| crystal | space group | case | functional | remark | result |
|---|---|---|---|---|---|
| zirconium disilicide | Cmcm | free-standing 1.56 nm diameter [001] nanowire, 42-atom Zr14Si28 repeat unit, axial transport at 300 K | PBEsol on rescaled r2SCAN geometries | not checked against measurements; partly reconstructed from the ideal cut | ballistic conductance at E − E_F = -0.2 eV 4.23 G₀; ballistic conductance at E − E_F = -0.1 eV 6.43 G₀; ballistic conductance at E − E_F = +0.1 eV 6.87 G₀; ballistic conductance at E − E_F = +0.2 eV 5.89 G₀ |
| zinc-blende SiGe | - | P_Si–P_Ge, an ordered alloy, charge +1, spin 1/2, about C3v symmetry, nucleus: Si with 4 Ge at 2.40 Å, 7.95 Å from the atom with the most spin, mean of 3 alike | PBEsol on HSE06 geometries | the isotropic part lacks core polarization | ²⁹Si isotropic hyperfine coupling constant -22.6 MHz; ²⁹Si anisotropic hyperfine parameter b (with A∥ = a + 2b) -1.36 MHz |
| rutile (titania) | - | Ga_Ti, total magnetic moment 1 μB for q = 0 and 0 μB for q = -1 | HSE06 + one-dimensional multiphonon theory | depends on the cell's size; the host also self-traps holes; from an extrapolated curve; other routes probably dominate; such values missed their lab check badly, and real capture can be far faster | direct multiphonon-emission cross section for valence-band hole capture at 300 K, q = -1 2.1e-16 cm²; direct multiphonon-emission cross section for valence-band hole capture at 150 K, q = -1 5.8e-18 cm²; direct multiphonon-emission cross section for valence-band hole capture at 450 K, q = -1 9.4e-16 cm²; hole trapping coefficient at 300 K via direct multiphonon emission, trap charge state -1 prior to capture 1.5e-09 cm³/s; E_a(σ_p) near 300 K, q = -1 before capture 0.11 eV |
| N-covered Rh(111) at a coverage of 5.4 N atoms/nm², starting from the clean surface | - | reaction NH3(g) → N(surface) + 3/2 H2(g), 0.75 nm² surface cell | r2SCAN+rVV10 | this method missed its lab check; r2SCAN+rVV10's magnetism here may be an artefact | mean ΔE_rxn from zero up to this coverage 0.55 eV |
| V_N near the SiO2/Al0.25Ga0.75N interface on the polar faces of Al0.25Ga0.75N | - | 5.9 Å into the Al0.25Ga0.75N from interface 2, the N face, (000-1), of Al0.25Ga0.75N against SiO2, total charge +1, reaction: the N vacancy + H2 → 2 H on its cations | DFT (r2SCAN) | one path at one site in one model; the H2 is bound to the site; a doubtful saddle; no saddle lies above both ends; not checked against measurements | backward barrier 2.18 eV |
| gas-phase oxidative addition Ru(acac)2(CO) + SiH2Cl2 → RuH(SiHCl2)(acac)2(CO) | - | acac: acetylacetonate | collision-limit rate theory on PW6B95-D3(BJ)//ωB97X-D3(BJ) | the same calculation in ωB97M-V missed its lab check on rates; no saddle was found, and the real rate may be far lower; may be far slower at low pressure; a second search found a slower path, over a saddle; the bond is only partly broken in the product | log10 of the upper-bound bimolecular rate constant in cm³/(molecule·s) at 100 °C (high-pressure limit) -9.6; log10 of the upper-bound bimolecular rate constant in cm³/(molecule·s) at 200 °C (high-pressure limit) -9.5; log10 of the upper-bound bimolecular rate constant in cm³/(molecule·s) at 300 °C (high-pressure limit) -9.5; log10 of the upper-bound bimolecular rate constant in cm³/(molecule·s) at 400 °C (high-pressure limit) -9.7 |
| alpha-quartz GeO2 | P3121 | N on O's site next to Y on Ge's site, charge +1, spin 1/2, about C1 symmetry, nucleus: O with 1 Ge at 1.70 Å and 1 Y at 2.05 Å, 3.3 Å from the atom with the most spin | DD-PBE0 on HSE06 geometries | a lower, rearranged state exists | a_iso(¹⁷O) -0.88 MHz; ¹⁷O anisotropic HFCC A_aniso (A∥ = A_iso + 2A_aniso) -1.47 MHz; ¹⁷O quadrupolar coupling constant C_Q -5.93 MHz; local spin population from Voronoi analysis 0.008 electrons |
| interstitial O in amorphous In-Ga oxide (In:Ga = 3:1) | - | at a site where it rests at charge 0 as a peroxide ion, with O bonded to In at 2.09 Å, In at 2.23 Å, and O bonded to In at 2.20 Å, In at 2.22 Å | hybrid DFT (HSE06) | a learned potential made the glass; not checked against measurements, and a related check on crystals missed; the RPA puts such levels lower in energy; one site in one model | (0/2−) thermodynamic transition level below the conduction band edge 0.56 eV |
| tungsten disilicide | I4/mmm | interstitial Fe (Fe_i) diffusion | RPBE on r2SCAN geometries | not checked against measurements; may not be converged with the cell's size; a lower path may be missing | formation energy of the highest transition state for Fe migration, referenced to bulk Fe 6.06 eV |
| H2O* → OH* + H* on acac-precovered Ir(111) (3.1 acac/nm²) | - | 1.61 nm² cell, acac: acetylacetonate | rev-vdW-DF2 | this method missed its lab check on clean surfaces' barriers; the layer has a lower arrangement that the search missed; the barrier may be too high, as the path starts above the reactants' lowest state; counts from the reactant's rearranged layer; the top may be too high, as its layer is in a higher form than the reactant's; the search may have missed a lower arrangement of the layer; any barrier to entering the layer is left out | apparent activation energy relative to the gas-phase reactant 0.04 eV |
| reaction Pt(CH2CHCH2)2* + H* → Pt(CH2CHCH2)* + CH3CHCH2* on Si-terminated PtSi(011) (axes b < a < c) precovered with 2.5 H per nm² | - | surface cell area 1.58 nm² | harmonic transition-state theory on optB88-vdW//rev-vdW-DF2 | the same calculation in rev-vdW-DF2 missed its lab check on clean surfaces' barriers; the barrier may be too low, as DFT didn't follow the whole path; DFT didn't follow the whole path; may be too fast, as any rise to the separated fragments isn't counted | log10 of the forward rate constant in site⁻¹ s⁻¹ at 200 °C and unit coverages -4.9; log10 of the forward rate constant in site⁻¹ s⁻¹ at 300 °C and unit coverages -1.7; log10 of the forward rate constant in site⁻¹ s⁻¹ at 400 °C and unit coverages 0.5 |
| niobium monocarbide | Fm-3m | interstitial Li (Li_i) diffusion | optB86b-vdW on r2SCAN geometries | not checked against measurements | 3D migration barrier 1.67 eV; formation energy of the highest transition state for Li migration, referenced to bulk Li 5.49 eV |
| gas-phase formation of SiF3OCH2CH3 and HF from SiF4 and CH3CH2OH by protonolysis | - | - | r2SCAN-D4//ωB97X-D3(BJ) | the same calculation in ωB97M-V missed its lab check on activation energies | enthalpy barrier at 298 K with respect to the free reactants on the singlet potential energy surface 60.4 kJ mol⁻¹ |
| Ga replacing Hf near the interface of an amorphous HfO2 layer on amorphous InGa3Zn2O8 | - | d = 0.8 Å from interface 2 into a-HfO2, local coordination 6 × O | hybrid DFT (HSE06) | one site in one model; a metastable level; involves a charge at which the stack's own anions bond to each other; this method missed its lab check; includes rebonding | configuration-coordinate difference ΔQ between the +1 and 0 charge states 9.3 amu^½ Å |
| a single H adatom on monolayer 1T-PtSe2 | - | - | rev-vdW-DF2 | not checked against measurements | energy change on adsorbing an isolated atom on the surface (negative if bound) -1.441 eV |
| niobium diboride | P6/mmm | interstitial Ge (Ge_i) diffusion | DFT (r2SCAN) | not checked against measurements; the ideal crystal is unstable in this method | ΔE (true interstitial − most stable form, on a host atom's site) 3.30 eV |
| interstitial H near the polar-face SiO2/4H-SiC interfaces, model 3 | - | 4.7 Å into the 4H-SiC from interface 2, the C face, (000-1), of 4H-SiC against SiO2, bonded to 1 C at charge +1, bonded to 3 Si at charge -1 | hybrid DFT (HSE06) | one site in one model; a metastable level; this method missed its lab check; includes rebonding | vertical transition level for charge 0 to +1 above the VBM of 4H-SiC -0.13 eV; relaxation energy after the vertical transition from charge 0 to +1 2.50 eV; configuration-coordinate difference ΔQ between the +1 and 0 charge states 3.0 amu^½ Å |
| Ta | Im-3m | randomly placed Sn atoms on Ta sites, 6.0 per 100 lattice sites, atoms at rest, averaged over directions | LDA + Kubo-Greenwood on PBEsol geometries | - | ρ_res 39.6 μΩ-cm; residual resistivity per unit defect concentration 6.6 μΩ cm per % of sites |
| first transition state in the aqueous cleavage of the Si-C bond of Si(OH)2-CH2 in the ring Si(OH)2CH2(SiH2CH2)2 (a cluster model of SiC or SiCO) by HF2⁻ | - | 3 further explicit waters, etchant at 1 mol/L, associative path; at this point: Si-F forms | ωB97M-V/SMD//B3LYP-D4 | - | Wiberg bond order between the central Si and the leaving C 0.79; IAO charge on the central Si atom 1.69 e; leaving-carbon IAO charge -1.11 e; bond order (Wiberg) of the nascent Si–F bond 0.16 |
| gallium antimonide | F-43m | recoiling Ga atom, primary knock-on atom with 4 bonds to Sb, initial kinetic energy 7.57 eV, directed along [-1 1 0.2], 43° from head-on with a bonded neighbor, aimed 0.6 Å wide of the Ga atom 4.3 Å ahead, one 144-atom simulation at 0 K | PBEsol on r2SCAN geometries | not checked against measurements | stored defect energy after relaxation 3.17 eV |
| (-111) facet of monoclinic HfO2, bare before replacement of O by 2 F at 1.5 nm⁻² | - | recoil ejection of HfF from the surface, HfF with its shared ligands kicked outward normal to the surface, its Hf bonded to 6 surface O atoms and its F atoms making 1 bonds to surface Hf, Hf 1.93 Å under the uppermost atom, 1.31 nm², 0 K | RPBE on r2SCAN geometries | not checked against measurements | energy to remove a neutral HfF fragment to infinity without any relaxation 18.64 eV |
| a-GaZnO (Ga:Zn = 2:1) | - | O atom (bonded to 2 Ga and 1 Zn; 2.63 Å from the defect) at an O vacancy with one H 2.5 Å away (charge -1; as H on metal; the missing O was bonded to 2 Ga and 2 Zn; the metals nearest to the vacant site are Zn at 1.6 Å, Ga at 2.1 Å, Ga at 2.2 Å, Zn at 2.4 Å and Ga at 3.6 Å) | DFT (r2SCAN) | such values missed their lab check; a learned potential made the glass; metals trap two of the electrons | C_Q (e²qQ/h) of ¹⁷O 4.58 MHz; electric field gradient asymmetry parameter 0.08 |
| a-InGaO (In:Ga = 1:5) | - | Ga atom (bonded to 5 O at 1.90 to 1.98 Å), sample 6, generated by quenching, no defect introduced | LAK on r2SCAN geometries | such values missed their lab check; a learned potential made the glass | NQCC C_Q for Ga-71 13.0 MHz |
| a-GaZnO (Ga:Zn = 1:1) | - | O atom (of those within 4 Å) whose 1s level changes most at an O vacancy (charge +2) | LAK on r2SCAN geometries | such values missed their lab check; a learned potential made the glass; most sites include a lasting rearrangement of the glass | mean abs(C_Q) of ¹⁷O over 5 sites coordinated by 3 Ga 5.39 MHz; mean magnitude of the ¹⁷O quadrupolar coupling constant C_Q over the 5 sites coordinated by 3 Ga and 1 Zn 2.75 MHz; mean magnitude of the ¹⁷O quadrupolar coupling constant C_Q over the 7 sites coordinated by 1 Ga and 2 Zn 4.43 MHz |
| gaseous RuO | - | name: ruthenium monoxide | G0W0@ωB97X-D3(BJ)//ωB97X-D3(BJ) | not checked against measurements | negative of the energy of occupied level 1 relative to vacuum, counted from the highest, degenerate levels grouped 7.9 eV; negative of the energy of occupied level 2 relative to vacuum, counted from the highest, degenerate levels grouped 8.7 eV; negative of the energy of occupied level 3 relative to vacuum, counted from the highest, degenerate levels grouped 8.9 eV; negative of the energy of occupied level 4 relative to vacuum, counted from the highest, degenerate levels grouped 10.3 eV; negative of the energy of occupied level 5 relative to vacuum, counted from the highest, degenerate levels grouped 11.1 eV; negative of the energy of occupied level 6 relative to vacuum, counted from the highest, degenerate levels grouped 11.1 eV |
| the gas-phase ligand exchange WH(O)F3 + BH3 → WH2(O)F2 + BH2F | - | - | CCSD(T)//ωB97X-D3(BJ) | not checked against measurements; its basis overbinds saddles with such heavy atoms, so the barrier is probably too low | singlet TS enthalpy at 298 K with respect to the isolated reactants (step 2 of 2) -51.4 kJ mol⁻¹ |
| theta-aluminum oxide | - | V_O, O site type: 3 × Al at mean 1.79 Å, spin polarization 1 μB at q = +1 and 0 μB at q = 0, metastable minimum used for q = +1 | DFT (r2SCAN) | one charge is never the lowest (negative U); such values missed their lab check | emission FWHM at 0 K for electron capture in charge state +1 0.72 eV |
| reaction Ni(CH2CHCH2)2* → Ni(CH2CHCH2)* + CH2CHCH2* on Ni-terminated δ-Ni2Si(100) (axes b < a < c) precovered with 4.8 I per nm² | - | surface cell area 1.05 nm² | RPBE//rev-vdW-DF2 | the layer rearranges into a higher form than its reference, and a lower one may exist; it binds differently on the clean surface | ΔΔE_TS (covered − clean, each vs. gas phase) 3.05 eV |
| O-site Cl dopant in low-density a-InGaZnO4 (5.53 g/cc) | - | O site with d(O–Ga) = 1.85 Å, d(O–Zn) = 1.93 Å, d(O–In) = 2.14 Å in the defect-free cell | DD-PBE0 | a learned potential made the glass; not checked against measurements; one site in one model; one of its charges may have a lower form; the ion has left its site, so it's more like an interstitial near a neutral vacancy; includes a lasting rearrangement of the glass | (+/−) thermodynamic transition level below the conduction band edge 0.05 eV |
| (0001) surface of β-Si3N4 bearing 6.0 NH2 and 6.0 NH per square nanometer | - | band of the rock of NH2 bonded to Si (3 modes per cell) at the reacting site before the step N-H* + Si(nPr)Cl3 → N-Si(nPr)Cl2* + HCl, cell area 1.5 nm² | rev-vdW-DF2 | such values missed their lab check in r2SCAN+rVV10 | intensity-weighted centroid of the harmonic frequencies 863 1/cm |
| germanium | Fd-3m | interstitial O at the coherent twin boundary on (111), net charge 0 e | PBEsol on rescaled r2SCAN geometries (VASP) | not checked against measurements | E_seg at the most favorable fault site, negative for attraction to the fault -0.093 eV |
| a shorted capacitor of wurtzite Al0.67Sc0.33N (0001) between Ti-ended TiN(111) electrodes | - | 8 cation planes thick, ordered alloy with zigzag chains of the rarer cation, rock-salt TiN strained to fit the film, abrupt single-domain model, with 1/3 H added for each outermost cation at its top interface, polarized away from the top interface | HSE06 band edges on the r2SCAN+rVV10 line-up | this method missed its lab check; the electrode is strained by up to 5.6% | electron Schottky barrier height with polarization pointing away from the interface 1.10 eV; electron Schottky barrier height with polarization pointing toward the interface 2.13 eV; hole barrier height for polarization directed away from the interface 3.23 eV; depth of the valence-band maximum below the electrode Fermi level (P toward the interface) 2.20 eV |